Computed values

Formula	System	Functional	Remark	Result
acetylacetone (enol) adsorbed on bare θ-TaN(0001), ending in Ta	coverage 1.12 per nm², intact	r2SCAN+rVV10	the surface is metastable, as it has a lower form	shortest bond from adsorbate C to surface Ta 2.16 Å; shortest bond from adsorbate O to surface Ta 2.10 Å; largest change in C-O bond length on adsorption 0.221 Å; largest change in C-C bond length on adsorption 0.117 Å; largest change in O-H bond length on adsorption -0.060 Å
β-trisilicon tetranitride	N interstitial, charge 0, C1 but nearly Cs symmetry, local vibrational mode: the highest of 2, mainly a stretch of N-N	r2SCAN	-	harmonic wavenumber 1536 cm-1; harmonic wavenumber (¹⁵N in place of ¹⁴N at the defect's N) 1510 cm-1; harmonic wavenumber (¹⁵N in place of ¹⁴N at an N 1.32 Å from the defect's N) 1512 cm-1
isolated neutral Se–Mo diatomic system	lowest electronic state found, the interaction energy over the bare nuclei's repulsion	scalar-relativistic r2SCAN	not checked against measurements	screening function (2.2 Å apart) -0.000340
a free-standing (10-10) film of 3 cation layers cut from hexagonal (P-3m1) La2O3	indexed on a 3.9 × 3.9 × 6.1 Å cell, bare	HSE06 on r2SCAN+rVV10 geometries	not checked against measurements; the k-mesh can miss a band edge	electron affinity (from the bulk band edge, mean of both faces) 0.76 eV
non-crystalline In$_{2}$O$_{3}$	In atom (bonded to 6 O at 2.07 to 2.34 Å) (the higher in coupling of 2 such), defect-free, quenched sample 1	LAK on r2SCAN geometries	such values missed their lab check, which had only other elements; a learned potential made the glass	quadrupole coupling C_Q of ¹¹⁵In 244 MHz
monolayer MoS2, with one top S in 16 missing	etch step HCl(g) → Cl (on 1 Mo) + H (on 2 Mo) (HCl splitting its H-Cl bond, starting over Mo and S), 1.40 nm² cell	r2SCAN+rVV10	not checked against measurements	activation barrier (from the adsorbed state) 0.70 eV; transition-state energy (relative to the separated reactants) 0.46 eV; reverse barrier 0.52 eV; overall barrier (largest rise from any state to a later one) 0.70 eV
the reaction CH3CH2OH* + Cl* → CH3CH2O* + HCl* on Ru(0001)	-	RPBE//rev-vdW-DF2	-	activation barrier from the separately adsorbed reactants 1.83 eV
Ru(CH3)Cl3(a) → RuCl3(a) + CH3(a) at the Al-terminated RuAl(100) surface	-	harmonic transition-state theory on rev-vdW-DF2	this method missed its lab check on barriers; further bonds break past the saddle	log10 of the forward rate constant in s⁻¹ (200 °C) 1.2; log10 of the forward rate constant in s⁻¹ (300 °C) 3.2; log10 of the forward rate constant in s⁻¹ (400 °C) 4.6
initially unpassivated nickel (111) surface with sulfur adsorbed to an areal density of 9.6 atoms/nm²	reaction S(g) → S(surface), 0.62 nm² cell	r2SCAN+rVV10	this method missed its lab check; a rebuilt layer, which a real surface needn't reach; its electronic state is in doubt	mean reaction energy (from zero up to this coverage) -4.71 eV
an isolated pair of neutral Ga and As atoms	lowest electronic state found, classical scattering by the repulsive part of the potential, by centre-of-mass energy	scalar-relativistic r2SCAN	not checked against measurements	momentum-transfer cross section (at 100 eV) 3.67 Å²; momentum-transfer cross section (at 300 eV) 2.34 Å²; momentum-transfer cross section (at 1000 eV) 1.32 Å²; momentum-transfer cross section (at 3000 eV) 0.679 Å²
4H-carborundum	C-on-Si antisite neighboring the Si vacancy, 4H polytype, charge -1, spin 3/2, on the hexagonal site of Si and the quasi-cubic site of Si, about Cs symmetry, nucleus: C with 3 Si at 1.82 to 1.84 Å, 3.41 Å from the atom with the most spin, mean of 2 alike	HSE06	-	principal ¹³C hyperfine value (smallest in size) 25.9 MHz; principal ¹³C hyperfine value (middle in size) 26.1 MHz; principal ¹³C hyperfine value (largest in size) 75.2 MHz; core-polarization part of the isotropic ¹³C hyperfine coupling -18.8 MHz
the gas-phase dissociative ionization e⁻ + ZnBr2 → ZnBr + Br⁺ + 2 e⁻	-	ωB97M-V//ωB97X-D3(BJ)	not checked against measurements	thermochemical threshold energy at 0 K 15.48 eV
Al(C$_{2}$H$_{5}$)$_{3}$Cl on the mixed aluminum/nickel-terminated NiAl (110) surface	-	RPBE//rev-vdW-DF2	the same calculation in rev-vdW-DF2 missed its lab check	formation energy (against Al(s), CH4(g), HCl(g) and H2(g)) 4.42 eV
α-cristobalite SiO2(101) with 4.9 single silanols per nm²	reaction O-MoCl4* + SiH4 → O-MoHCl3* + SiH3Cl (ligand swap with a co-reactant; following O-H* + MoCl5 → O-MoCl4* + HCl; the grafted Mo is bonded to one O of the surface), 1.63 nm² cell	HSE06-D3(BJ)//r2SCAN+rVV10 with a CCSD(T) cluster correction	not checked against measurements	activation barrier (from the adsorbed state) 0.65 eV; transition-state energy (relative to the separated reactants) 0.47 eV; reverse barrier (from the adsorbed products) 1.00 eV; overall barrier (largest rise from any state to a later one, desorption included) 0.65 eV
amorphous indium gallium zinc oxide with an atomic ratio of In:Ga:Zn = 10:1:1	Ga atom (neighbours O at 1.81, 1.85 and 1.91 Å; nearest metal In at 3.09 Å; 2.0 Å from the defect) with the most spin in its sphere at an O vacancy (charge +1; the missing O was bonded to 2 In and 1 Ga; nearest metals Ga at 2.0 Å, In at 2.3 Å, In at 2.7 Å, Zn at 3.6 Å and Ga at 3.8 Å)	HSE06 on r2SCAN geometries	not checked against measurements; a learned potential made the glass; this method's Ga and In couplings were 30 to 70% too small in two measured radicals; the isotropic part lacks core polarization; this form is never the stable one in HSE06	isotropic ⁶⁹Ga hyperfine coupling 1776 MHz; principal ⁶⁹Ga hyperfine value (smallest in size) 1712 MHz; principal ⁶⁹Ga hyperfine value (middle in size) 1715 MHz; principal ⁶⁹Ga hyperfine value (largest in size) 1903 MHz
isolated neutral Be–Ge diatomic system	lowest electronic state found, relative to the separate atoms	scalar-relativistic LDA	not checked against measurements	interaction energy (0.1 Å apart) 8991.0 eV; interaction energy (0.125 Å apart) 6245.4 eV; interaction energy (0.15 Å apart) 4525.4 eV; interaction energy (0.2 Å apart) 2570.8 eV; interaction energy (0.25 Å apart) 1585.2 eV; interaction energy (0.3 Å apart) 1048.1 eV
BH$_{2}$OC(CF$_{3}$)(CHC(CF$_{3}$)(O))* on Ir(211)	-	detailed balance with unit sticking on RPBE//rev-vdW-DF2	the same calculation in rev-vdW-DF2 missed its lab check on binding energies; a bond is so stretched that an adsorbate may be little more than its pieces; some starts fell apart, so it may be short-lived	log10 of the desorption rate constant in s⁻¹ (200 °C) 5.8; log10 of the desorption rate constant in s⁻¹ (300 °C) 8.0; log10 of the desorption rate constant in s⁻¹ (400 °C) 9.4
Sn(NH$_{2}$) + H⁺ + 2e⁻ channel in the electron ionization of gas-phase SnH(NH$_{2}$)	-	r2SCAN-D4//ωB97X-D3(BJ)	not checked against measurements	thermochemical threshold energy at 0 K 16.25 eV
the gas-phase ion-pair formation e⁻ + CuCl(NCMe) → CuCl⁻ + MeCN⁺ + e⁻	NCMe: acetonitrile	ωB97M-V//ωB97X-D3(BJ)	not checked against measurements; unsure, as CCSD(T) disagrees	thermochemical threshold energy at 0 K 12.27 eV
o-HfO$_{2}$(100) on a-SiO$_{2}$	O atom (bonded to 2 Si at 1.61 to 1.62 Å with an angle of 142°; 5.9 Å into the amorphous SiO2 from the interface) in a stack	r2SCAN ΔSCF on HSE06 geometries	atoms' shifts narrowly missed their lab check; one small model of the interface; includes this model's interface dipole	core-level O 1s binding-energy shift (relative to the mean line inside the orthorhombic HfO2) 2.02 eV
gas-phase dissociative ionization e⁻ + In(MeCp) → In + MeCp⁺ + 2 e⁻	-	r2SCAN-D4//ωB97X-D3(BJ)	not checked against measurements; a ground state's spin is unsure	thermochemical threshold energy at 0 K 10.82 eV
Si(001)-(2×1):H surface, apart from the reacting sites	reaction Ga(C2H5)3(g) → Ga(C2H5)2* + C2H5* (dissociative adsorption) at the two atoms of one dimer (bare Si and bare Si), 2.36 nm² cell	rev-vdW-DF2//r2SCAN+rVV10	not checked against measurements	adsorption energy before reaction (negative if bound) -1.09 eV; reaction energy (from the separated reactants to the product) -2.94 eV
amorphous InGaZnO$_{4}$ quenched at 3 K/ps	O atom (bonded to 1 In and 2 Zn; 3.78 Å from the defect) at an O vacancy holding one H (charge -1; as H on metal; the missing O was bonded to 1 In and 2 Ga; nearest metals Ga at 1.6 Å, In at 1.6 Å, Ga at 2.2 Å, In at 3.1 Å and Ga at 3.6 Å)	HSE06 on r2SCAN geometries	such values missed their lab check; a learned potential made the glass; metals trap two of the electrons, and in HSE06 such forms are almost never as stable as charge +1	quadrupole coupling C_Q of ¹⁷O 1.74 MHz
the fourth intermediate in the aqueous cleavage of the Si-N bond of Si(NHSiH3)(NH2)2-NH2 (a cluster model of silicon nitride) by H3PO4	3 further explicit waters, etchant at 1 mol/L, associative path; at this point: adduct	ωB97M-V/SMD//B3LYP-D4	-	Si-N Wiberg bond order (bond to the leaving group) 0.45; intrinsic atomic orbital charge on the central Si 1.73 e; intrinsic atomic orbital charge on the leaving N -0.75 e